With HSE06 on r2SCAN geometries, we obtain for an O atom (bonded to 3 In and 1 Zn at 1.93 to 2.27 Å) in a-In-Zn-O (cation ratio In:Zn = 2:1) (quenched sample no. 4, free of defects) (remark: such values missed their lab check; a learned potential made the glass) a ¹⁷O quadrupole coupling constant (C_Q) of -2.81 MHz.
With DD-r2SCAN, we obtain for a pair made of Hf replacing Al and Mg replacing Al in AlN (lowest formation energy configuration for each q) (remark: not checked against measurements) a relaxation volume in charge state 0 of 12.0 Å³, a slope of the defect formation energy versus biaxial strain in the (001) plane (tensile positive) for charge state 0 of -349 meV/%, a rate of change of the formation energy with uniaxial-stress tensile strain along [100], q = 0, lowest value over orientations of -133 meV/% and a highest slope of formation energy vs. tensile strain among defect orientations, uniaxial stress along [100], charge 0 of -120 meV/%.
With r2SCAN, we obtain for an N vacancy near the interface of SiO2 on Si3N4 (model 2) (6.3 Å into a-Si3N4 from interface 2, 3 Si neighbors, E_F = E_VBM(a-Si3N4), N2 molecule reference) (remark: one site in one model; its rebonding leaves an atom further out short of a bond; not checked against measurements) a ΔH_f (q = +3) of 1.42 eV.
With r2SCAN, we obtain for cubic AlCo [Pm-3m] ([111] tensile test under a steady hydrostatic tensile preload of 2 GPa, otherwise free to deform, stress and strain zeroed after preloading) (remark: run without spin, though a magnetic state lies lower at the highest stress) a transverse strain ε_[1-10] under an applied tensile strain of 15% of -2.6 %, a transverse strain ε_[1-10] under an applied tensile strain of 17.5% of -3.0 %, a transverse strain ε_[1-10] under an applied tensile strain of 20% of -3.4 %, a transverse strain ε_[1-10] under an applied tensile strain of 22.5% of -3.9 %, a transverse strain ε_[1-10] under an applied tensile strain of 25% of -4.3 % and a transverse strain ε_[1-10] under an applied tensile strain of 27.5% of -4.7 %.
With PBEsol, we obtain for Cu transport along the Σ5 (001) twist grain boundary in fcc Rh (remark: the same calculation in r2SCAN missed its lab check; may depend on the cell's width) an activation energy for migration of the Cu interstitial or interstitialcy along [310] of 0.61 eV and an activation energy for migration of the Cu interstitial or interstitialcy along [-130] of 0.61 eV.
With HSE06 on r2SCAN geometries, we obtain for an O atom (bonded to 1 Ga and 3 Zn at 1.84 to 2.35 Å) in a-InGaZnO (In:Ga:Zn = 1:3:6) (quenched sample no. 5, free of defects) (remark: such values missed their lab check; a learned potential made the glass; the sign means little, as η is near 1) a ¹⁷O quadrupole coupling constant (C_Q) of -2.77 MHz.
With PBEsol (partly with r2SCAN force constants) + T-matrix and Boltzmann transport, we obtain for H replacing N in beta-Si3N4 [P63/m] (H at the 2c N site (threefold axis), charge state -2, relaxed off-centre like an interstitial beside a vacancy, free-carrier scattering excluded, isotropic average) (remark: the same calculation in r2SCAN missed its lab check on dopants that give free carriers; the defect's scattering is probably a little low; this method makes the pure crystal's conductivity far too high; a defect's relative effect may be much too large; rough, as an atom is too loosely held to be harmonic) a threshold defect concentration (10% decrease in lattice thermal conductivity κ_lat, 300 K) of 7e+18 cm⁻³ and a threshold defect concentration (50% decrease in lattice thermal conductivity κ_lat, 300 K) of 8.9e+19 cm⁻³.
With LDA + Landauer transport, we obtain for Co in fcc Cu (at the Σ3 (112)[1-10] STGB) (substitutional at Cu site, 6.39 solute atoms/nm²) (remark: the same calculation in r2SCAN missed its lab check on pure metals' clean boundaries; the solute hardly binds there; the solute's site lies off the boundary plane; the functionals differ widely on the added resistance; what a magnetic solute adds depends strongly on the functional; may not be converged) a solute-induced increase in specific grain boundary resistance of 0.238 fΩ m², a RA of 0.339 fΩ m², an average electron reflection coefficient of 27.7 % and an areal Landauer conductance of 0.8168 ×10¹⁵ S/m².
Calculations on the dissociation of CH3Br* into CH3* and Br* on the Si-terminated HfSi(210) surface (lattice parameters b < c < a) with rev-vdW-DF2 (remark: this method missed its lab check) yield a transition-state energy relative to the adsorbed reactant of 0.62 eV and an E_TS relative to the gas-phase reactant of -0.25 eV.
Calculations on the reaction Ni(CH3N(CH2)CH2CH2N(CH3)CH3)* → Ni* + CH3N(CH2)CH2CH2N(CH3)CH3* on Al-terminated NiAl(100) with rev-vdW-DF2 (remark: this method missed its lab check; the barrier may be far too high, as the top wasn't joined to the reactant; no saddle, as the path falls straight to the products) yield an E_max(proposed path) − E(adsorbed reactant) of 0.72 eV.
With HSE06, we obtain for Mo in an interstitial position in 4H-SiC [P63mc] (4H polytype, charge +1, spin 1/2, about C3v symmetry, nucleus: C with 4 Si at 1.88 Å, 5.08 Å from the atom with the most spin, mean of 3 alike) an isotropic ¹³C hyperfine coupling constant of 4.64 MHz, a ¹³C anisotropic hyperfine parameter b (A∥ = a + 2b) of 0.61 MHz, a Voronoi spin population of the atom of 0.005 electrons, an atomic s spin population ρ_s (PAW sphere) of 0.001 electrons and a site-projected net spin of p character (PAW sphere) of 0.003 electrons.
With optB88-vdW//rev-vdW-DF2, we obtain for the reaction Al(CH3)3* + CuI* → Al(CH3)3I* + Cu* on Al/Cu-terminated θ-CuAl2(101) (remark: this method puts whole depositions too far uphill) a reaction energy with each species adsorbed separately of 0.22 eV.
With r2SCAN+rVV10 on r2SCAN geometries, we obtain for interstitially incorporated Al in amorphous GeSe (averaged over the lowest-energy site in each cell) (remark: not checked against measurements; a learned potential made the glass) a charge-state transition level (3+/+) referenced to the VBM of 0.00 eV.
Calculations on an O atom (bonded to 4 In; 3.57 Å from the defect) at an O vacancy with one H 2.2 Å away (charge -1; as H on metal; the missing O was bonded to 4 In; the metals nearest to the vacant site are In at 1.8 Å, In at 2.0 Å, In at 2.4 Å, In at 2.6 Å and In at 3.7 Å) in a-InGaZnO (In:Ga:Zn = 3:1:1) with LAK on r2SCAN geometries (remark: such values missed their lab check; a learned potential made the glass; it may ionize in a larger cell; metals trap two of the electrons, and in HSE06 such forms are almost never as stable as charge +1) yield a ¹⁷O quadrupole coupling constant (C_Q) of -1.83 MHz.
Calculations on a C atom (in C5MoO5; bonded to O and Mo) of reacted Mo(CO)6 (split into C5MoO5 (on Pd) and CO (on Pd)) on pristine palladium (111) substrate (adsorbate coverage of 0.95 per nm²) with RPBE ΔSCF on r2SCAN+rVV10 geometries (remark: not checked against measurements; other products may be lower; a charge-transfer final state, so the main line may lie higher) yield a C 1s core-level shift (work function of the adsorbate-free surface added) with respect to C bound to O and Mo in gaseous molybdenum hexacarbonyl of -2.58 eV.
With r2SCAN+rVV10, we obtain for CO2 adsorbed on amorphous HfO2 (F: 6.7 nm⁻²) (adsorbed without dissociation, 0.84/nm²) (remark: one small patch, and a learned potential made the glass; the surface is metastable, as it has a lower form; a bond of the surface opens) a shortest O_ads–Hf_surf bond distance of 2.37 Å and a largest Δr(C–O) upon adsorption of 0.014 Å.
Calculations on the reaction Si-CH3 + HBr → Si-Br + CH4 of one molecule with one Si-CH3 bond in hydrogenated amorphous silicon carbide (SiC:H) with 42% H (modelled as Si40C44H60) (mean over 3 typical bonds) with rev-vdW-DF2 on r2SCAN+rVV10 geometries (remark: the same calculation in r2SCAN+rVV10 missed its lab check on reaction energies; the glass is a bond-switching model) yield a ΔE_rxn (vs. free molecule + empty glass, by-product removed to the gas phase, negative = favourable) of -1.22 eV.
Calculations on a 6-layer MoS2 slab in AbA CaC AbA BcB AbA BcB registry (stacking listed bottom to top, anions in uppercase) with rev-vdW-DF2 (remark: not checked against measurements) yield a change in average atomic-site electrostatic potential from layer 1 to layer 2 (numbered from the bottom up) of 70.5 mV, a change in average atomic-site electrostatic potential from layer 2 to layer 3 (numbered from the bottom up) of -62.1 mV, a change in average atomic-site electrostatic potential from layer 3 to layer 4 (numbered from the bottom up) of -61.7 mV, a change in average atomic-site electrostatic potential from layer 4 to layer 5 (numbered from the bottom up) of 60.3 mV and a change in average atomic-site electrostatic potential from layer 5 to layer 6 (numbered from the bottom up) of -70.4 mV.
Calculations on the reaction Ru(CH3)Cp(CO)2(g) + 23/4 NH3(g) → Ru(s) + 23/4 HCN(g) + 2 CO(g) + 37/4 H2(g) + 1/4 CH4(g) with CCSD(T) with measured sublimation enthalpies yield a ΔH_298K for the reaction of 10.16 eV.
Calculations on an O vacancy near the interface of SiO2 on a Si0.75Ge0.25(001) layer strained to the Si lattice (5.7 Å into the amorphous SiO2 from interface 1, total charge 0, reaction: Si-Si + a free H atom → Si• + H-Si, or a bridge of H) with r2SCAN + transition-state theory with a kT/h prefactor (remark: one path at one site in one model; not checked against measurements) yield a common logarithm of the zero-point-corrected back-reaction rate in s⁻¹ at 125 °C of -6.2 and a common logarithm of the zero-point-corrected back-reaction rate in s⁻¹ at 400 °C of 1.8.
With HSE06 on r2SCAN geometries, we obtain for a Zn atom (bonded to 4 O at 1.88 to 2.00 Å) in a-InGaZnO (In:Ga:Zn = 4:1:1) (quenched sample no. 5, free of defects) (remark: such values missed their lab check; a learned potential made the glass) a ⁶⁷Zn quadrupole coupling C_Q (eQV_zz/h) of -20.9 MHz.
Calculations on an In-site vacancy near the interface of HfO2 atop In-terminated InAs(001) (within the InAs layer, 1.0 Å from its lower (001) face (cation-terminated) adjoining HfO2 at interface 2, first shell 2 As + 2 O) with HISS (remark: one site in one model; shallow levels aren't counted; the defect moves or rebonds away from this site) yield a stable charge state at the VBM of InAs of 3 e and a thermodynamically stable charge state at E_F = E_CBM in InAs of 1 e.
Calculations on the wet chemical oxidation of the Si-Ge bond in SiGe (cluster model SiF3-Ge(GeH3)3) by HO2⁻ in water (with 3 extra water molecules treated explicitly, 1 mol L⁻¹ etchant, oxidation via a multistep mechanism) with PBE0-D3(BJ)/SMD//B3LYP-D4 (remark: this method missed its lab check; no saddle was found, so a constrained structure stands in for it) yield a Gibbs free energy of the first transition state (Si-O bond formation) relative to the separated reactants at 25 °C of 28.4 kJ/mol.
Calculations on the removal of one surface atom as H2O(g) on GeO2(110) (rutile, initially clean) + 8.4 HBr(ads) per nm² (simulation cell with a 1.07 nm² cross-section parallel to the surface) with RPBE//r2SCAN+rVV10 (remark: not checked against measurements; a rebuilt layer, which a real surface needn't reach; an upper bound; sensitive to the slab's thickness) yield a ΔE_rem (minimum over sites found, any ligands supplied by the surface) of 0.01 eV.